Q: What does r2SCAN+rVV10 give for Ba$_{2}$RhCu$_{2}$ in No. 166?
A: The calculated band gap is 0.00 eV.

Task: estimate the DFT-HSE06 result for TlNiIO$_{6}$ in No. 149.
Answer: calculated band gap 0.85 eV

Q: What does DFT-r2SCAN give for VZnSn4 in P4/mcc?
A: The calculated band gap is 0.00 eV.

Q: What does DFT-HSE06 give for C$_{24}$H$_{32}$N$_{10}$O$_{10}$Zn in No. 2?
A: The calculated band gap is 3.51 eV.

Task: estimate the DFT-HSE06 result for Li3Ag3CuF8 in C2/m.
Answer: calculated band gap 3.59 eV

Task: estimate the DFT-HSE06 result for OsO2Br2 in I4/mmm.
Answer: calculated band gap 0.00 eV

Q: What does DFT-r2SCAN give for Sr$_{5}$Mg$_{4}$In$_{4}$ in No. 87?
A: The calculated band gap is 0.00 eV.

Task: estimate the DFT-r2SCAN result for TbMoO₄F in P2₁/c (remark: 4f levels left out).
Answer: calculated band gap 4.19 eV